First-principles data

optB88-vdW//rev-vdW-DF2 gives the bond scission of adsorbed WI2 that gives WI* and I* on tungsten (110) (remark: the same calculation in rev-vdW-DF2 missed its lab check; a bond is so stretched that an adsorbate may be little more than its pieces; the path may not begin at the reactant's pose) a reaction barrier measured from the adsorbed reactant of 0.41 eV.
rev-vdW-DF2 gives the reaction CH2CHC* → CH2* + CHC* on Si-terminated PtSi(011) (axes b < a < c) (remark: this method missed its lab check) a reaction barrier measured from the adsorbed reactant of 1.56 eV.